Computed values

1. Tl2CdSiTe4 in I-42m: DFT-r2SCAN modulus of rigidity (G) 11 GPa, Young's modulus E 29 GPa
2. HoTi2B6 in P6/mmm: DFT-PBE modulus of rigidity (G) 225.6 GPa, Young's modulus E 504 GPa
3. IrBeGe in Pnma, #62: DFT-r2SCAN modulus of rigidity (G) 102 GPa, Young's modulus E 260 GPa
4. Li₂CdGe in R3̄m, #166: DFT-r2SCAN modulus of rigidity (G) 28 GPa, Young's modulus E 70 GPa